DFT results

formula & case & functional & remark & result \\
\hline
low-density a-InGaZnO₄ model with ρ = 5.53 g·cm⁻³ & O atom (bonded to 1 In and 2 Ga; 3.35 Å from the defect) at an O vacancy holding one H (charge -1; as H on metal; the missing O was bonded to 2 In and 1 Zn; nearest metals Zn at 1.7 Å, In at 1.7 Å, In at 2.3 Å, Zn at 3.2 Å and In at 3.3 Å) & HSE06 on r2SCAN geometries & such values missed their lab check; a learned potential made the glass; metals trap two of the electrons, and in HSE06 such forms are almost never as stable as charge +1 & C_Q(¹⁷O) 4.07 MHz \\
a-InZnO (In:Zn = 1:3) & O atom (bonded to 4 Zn; 2.71 Å from the defect) at an O vacancy (charge 0; the missing O was bonded to 2 In and 2 Zn; nearest metals Zn at 1.5 Å, In at 1.9 Å, In at 2.4 Å, Zn at 2.6 Å and Zn at 3.0 Å) & DFT-r2SCAN & such values missed their lab check; a learned potential made the glass; it may ionize in a larger cell; includes a lasting rearrangement of the glass & C_Q(¹⁷O) -2.76 MHz; EFG asymmetry parameter η 0.24 \\
amorphous In-Ga-Zn oxide (In:Ga:Zn = 5:1:6) & O atom (bonded to 2 In, 1 Ga and 1 Zn; 3.24 Å from the defect) at an O vacancy holding two H (charge 0; as two H on metals; the missing O was bonded to 2 In and 1 Ga; nearest metals Ga at 1.8 Å, In at 2.1 Å, Zn at 3.0 Å, In at 3.2 Å and Zn at 3.4 Å) & HSE06 on r2SCAN geometries & such values missed their lab check; a learned potential made the glass; includes a lasting rearrangement of the glass & C_Q(¹⁷O) 3.84 MHz \\
amorphous 1:3:6 indium-gallium-zinc oxide & O atom (bonded to 3 Zn; 3.12 Å from the defect) at an O vacancy (charge +2; the missing O was bonded to 1 Ga and 2 Zn; nearest metals Ga at 1.8 Å, Zn at 2.6 Å, Zn at 3.0 Å, Zn at 3.3 Å and Zn at 3.5 Å) & HSE06 on r2SCAN geometries & such values missed their lab check; a learned potential made the glass; includes a lasting rearrangement of the glass & C_Q(¹⁷O) 4.99 MHz \\